Computed values

a free-standing (100) film of 2 cation layers cut from monoclinic (P21/c) Hf0.5Zr0.5O2, Hf and Zr in alternate planes, bare; r2SCAN+rVV10 (remark: this method missed its lab check); change from the bulk in the spacing between cation layers 1 and 2 (counted from the surface, mean of both faces) -6.5 %
free-standing (001) slab of monoclinic (P21/c) ZrO2 with 8 cation layers, uncovered surfaces; r2SCAN+rVV10 (remark: this method missed its lab check); change from the bulk in the spacing between cation layers 1 and 2 (counted from the surface, mean of both faces) 1.7 %; change from the bulk in the spacing between cation layers 2 and 3 (counted from the surface, mean of both faces) 1.4 %; change from the bulk in the spacing between cation layers 3 and 4 (counted from the surface, mean of both faces) 1.0 %; change from the bulk in the spacing between cation layers 4 and 5 (counted from the surface, mean of both faces) 0.9 %
isolated Al2O3(100) slab of 6 cation layers built from the θ phase (C2/m), Miller indices referred to a 11.8 × 2.9 × 5.6 Å cell, under -2% biaxial strain, clean surfaces; r2SCAN+rVV10 (remark: this method missed its lab check); change from the bulk in the spacing between cation layers 1 and 2 (counted from the surface, mean of both faces) -0.2 %; change from the bulk in the spacing between cation layers 2 and 3 (counted from the surface, mean of both faces) -0.5 %; change from the bulk in the spacing between cation layers 3 and 4 (counted from the surface, mean of both faces) 0.0 %
slab model of the orthorhombic Pca21 HfO2 (101) surface (free-standing, 4 cation layers), polarization along c, 1 F⁻ adsorbed on the positive surface and 1 O replaced by F on the negative surface per 36 Å² cell; r2SCAN+rVV10 (remark: not checked against measurements); change from the bulk in the spacing between cation layers 1 and 2 (counted from the polarization's positive face) -12.1 %; change from the bulk in the spacing between cation layers 2 and 3 (counted from the polarization's positive face) 9.6 %; change from the bulk in the spacing between cation layers 3 and 4 (counted from the polarization's positive face) -12.3 %
isolated slab of 4 cation layers cleaved from bulk rutile TiO2 (P42/mnm) along the (110) plane, 2×1 in-plane cell, uptake of 2 HCl per face per 38 Å²; r2SCAN+rVV10 (remark: not checked against measurements); change from the bulk in the spacing between cation layers 1 and 2 (counted from the surface, mean of both faces) -0.2 %; change from the bulk in the spacing between cation layers 2 and 3 (counted from the surface, mean of both faces) 1.0 %
free-standing wurtzite (P6_3mc) GaN(0001) slab with 6 cation layers, 2×2 supercell, 3 NH2⁻ adsorbed on the positive surface and as many H⁺ on the negative surface per 35 Å² cell; r2SCAN+rVV10 (remark: not checked against measurements); change from the bulk in the spacing between cation layers 1 and 2 (counted from the polarization's positive face) 0.3 %; change from the bulk in the spacing between cation layers 2 and 3 (counted from the polarization's positive face) -0.1 %; change from the bulk in the spacing between cation layers 3 and 4 (counted from the polarization's positive face) -0.1 %; change from the bulk in the spacing between cation layers 4 and 5 (counted from the polarization's positive face) -0.1 %; change from the bulk in the spacing between cation layers 5 and 6 (counted from the polarization's positive face) 0.2 %